With optB88-vdW on rev-vdW-DF2 geometries, we obtain for an ordered monolayer of the thiol C18H38S (R-SH → RS* + ½ H2, R = octadecyl) on bare Al(111) (4.84 molecules per nm², 1 per cell) (remark: this kind of calculation missed its lab check; such changes were mostly too negative; noisy by about 0.05 eV; a thicker slab binds a little more weakly) an overlayer-induced change in work function ΔW of -0.78 eV.